Formula & Case & Functional & Hole mass (harmonic mean over directions) [m_e] & lab value \\
\hline
zinc-blende ZnS & external pressure of 7.5 GPa & revPBE+D3(BJ) & 0.380 & ZnS (zincblende, F-43m) at ambient pressure: hole mass = 0.59 m_e (300 K) \\